HISS predicts that TlPdGd(10-10) (space group P-62m, no. 189) (20.0 Å thin film) has a calculated Eg of 0.0 eV.

GGA-PBEsol gives EuFe5 (space group P6/mmm) a volume per atom of 14 Å³ per atom.

HISS predicts that Ca3Sr2Ba2 (space group R-3m, no. 166) has a density of states within about 0.4 eV of the Fermi energy of 1.182 states/eV per atom.

vdW-DF gives a substitutional cobalt impurity at the zinc site (Co_Zn) (6-fold site) in SnZn8Au6 (space group R-3, no. 148) (1-in-16 replacement) a density of states within about 0.4 eV of the Fermi energy of 0.376 states/eV per atom, a DOS spin polarization near EF of -26.92 %, a net spin magnetisation per cell of 1.653 μ_B and a maximum local spin moment of 1.669 μ_B.